Formula; System; Theory; net atomic charge of Mg from Bader analysis [e]; Hirshfeld moment on Mg [μ_B]; Total spin magnetic moment [μ_B]; Shortest Mg–S interatomic distance [Å]; Shortest Mg–Sn interatomic distance [Å]
isolated Mg atom on defective free-standing ML 1T-SnS₂ (one V_S, upper S sublayer); adsorption geometry, approach from the underside; r2SCAN+rVV10; 1.67; 0.00; 0; 2.33; 2.98